DFT results

According to r²SCAN+rVV10, SrSnTe2 [P4/mmm] has an elastic constant (C11) of 73.8 GPa, an elastic constant (C12) of 40.5 GPa, an elastic constant (C13) of 9.0 GPa, an elastic constant (C33) of 105 GPa, an elastic constant (C44) of 11.5 GPa and an elastic constant (C66) of 49.7 GPa. At the r2SCAN level, rutile NbO2 [P42/mnm] shows a permittivity at 633 nm (ε1) of -0.43 and a permittivity at 633 nm (ε2) of 1.5. According to r²SCAN+rVV10, Y3SbAs2 [Immm] has a states at the Fermi level per eV per atom of its element (Y 4d) of 0.11, a states at the Fermi level per eV per atom of its element (Sb 5s) of 0.00, a states at the Fermi level per eV per atom of its element (Sb 5p) of 0.11, a states at the Fermi level per eV per atom of its element (As 4s) of 0.00 and a states at the Fermi level per eV per atom of its element (As 4p) of 0.068. According to r2SCAN, Hf4Ru3Rh [Pmmm] has a reflectance (450 nm) of 43 %, a reflectance (550 nm) of 45 %, a reflectance (633 nm) of 49 % and a reflectance (650 nm) of 49 %. According to HSE06, PbS [P63/mmc] has a theoretical least direct gap of 0.28 eV and a theoretical band gap with spin-orbit coupling of 0.00 eV. Experimentally, PbS (phase not stated) has a band gap of 0.41 eV (direct, bulk). Experimentally, PbS (rocksalt, Fm-3m) has a smallest direct gap of 0.41 eV (300 K, direct). According to r2SCAN, Sc4ZrCo5 [P4/mmm] has a volume of 15.7 Å³/atom. According to r²SCAN+U, Mg3VO4 [Cmmm] has an elastic constant (C44) of 126 GPa, an elastic constant (C55) of 131 GPa and an elastic constant (C66) of 126 GPa. According to r²SCAN+rVV10, RaGdAgSe3 [Cmcm] has a net moment of 0.00 μB/atom. According to r2SCAN, Mg2Pd4AuTe [R-3m] has a volume of 16.7 Å³/atom. At the GW (G0W0 from r²SCAN) level, orthorhombic Sb2Se3 shows a theoretical band gap of 1.47 eV. Experiment gives it a band gap of 1.2 eV (orthorhombic). According to r2SCAN, MnTi2S4 [C2/m] has a volume of 17.8 Å³/atom. At the r2SCAN level, Ca3Zn2Ga2 [Pbcm] shows an electrons per atom (filled shells, Zn 3d) of 10, a band centre from the Fermi level (filled shells, Zn 3d) of -7.52 eV, an electrons per atom (filled shells, Ga 4s) of 1.6, a band centre from the Fermi level (filled shells, Ga 4s) of -6.12 eV, an electrons per atom (filled shells, Ga 4p) of 3.6 and a band centre from the Fermi level (filled shells, Ga 4p) of -1.80 eV. According to r2SCAN, Li7SbAs4 [C2/c] has a nearest neighbours (Sb–As) of 2.59 Å and a nearest neighbours (Li–As) of 2.61 Å. At the r2SCAN level, Hf4PdAu [P4/mmm] shows a volume of 19.8 Å³/atom. According to r²SCAN shifted to the HSE06 gap, KCd2RhF8 [P2/m] has a refractive index at long wavelengths of 1.58, an electronic permittivity of 2.51, a refractive index at 589 nm of 1.60, a birefringence at long wavelengths of 0.034, a birefringence at 589 nm of 0.037 and a Abbe number of 45. According to r²SCAN+U, Ac2AlVO6 [C2/m] has a field gradient Vzz (V) of -7.84 ×10²¹ V/m², a field gradient's asymmetry (V) of 0.01, a quadrupole coupling size (V) of 9.86 MHz and a highest NQR line (V) of 2.11 MHz. According to r2SCAN, YAcO2Se [P4mm] has an electrons per atom (filled shells, Y 4d) of 1.3, a band centre from the valence band top (filled shells, Y 4d) of -2.65 eV, an electrons per atom (filled shells, Ac 6d) of 1.3, a band centre from the valence band top (filled shells, Ac 6d) of -2.53 eV, an electrons per atom (filled shells, Ac 5f) of 0.4 and a band centre from the valence band top (filled shells, Ac 5f) of -2.01 eV. At the r2SCAN level, Li2EuSiO4 [I-42m] shows an energy above hull of 5 meV/atom, a cohesive energy of 5.53 eV/atom and a density of 4.84 g/cm³. At the r2SCAN level, Ru2MoGe [P4/mmm] shows a colour CIELAB (L*) of 81, a colour CIELAB (a*) of 2, a colour CIELAB (b*) of 3 and a colour CIELAB (C*) of 3. At the r2SCAN level, HfTi2C3 [Immm] shows a field gradient Vzz (Hf) of -4.62 ×10²¹ V/m², a field gradient's asymmetry (Hf) of 0.48, a quadrupole coupling size (Hf) of 377 MHz, a highest NQR line (Hf) of 78.8 MHz, a field gradient Vzz (Ti) of 0.82 ×10²¹ V/m² and a field gradient's asymmetry (Ti) of 0.30. At the r²SCAN+U level, Na3CrF6 [P21/c] shows an other spins edge below the valence band top of 2.37 eV and an other spins edge above the conduction band bottom of 0.81 eV. According to r2SCAN, Zr4Ni2H9 [P-1] has a unscreened plasma energy of free electrons of 2.13 eV, a least unscreened plasma energy over polarisations of 1.94 eV, a lowest plasmon of 18.98 eV, a sunlight absorbed by an opaque piece of 49 %, a daylight through a 10 nm film of 29 % and a width of hyperbolic range of 0.00 eV. At the r²SCAN+rVV10 level, K4Y3ScS8 [R-3m] shows a distance to the next valence band of 0.00 eV. At the r2SCAN level, Ba3In2Sn9 [Immm] shows an electrons per atom (filled shells, Sn 5s) of 1.6, a band centre from the Fermi level (filled shells, Sn 5s) of -7.01 eV, an electrons per atom (filled shells, Sn 5p) of 2.7 and a band centre from the Fermi level (filled shells, Sn 5p) of -2.88 eV.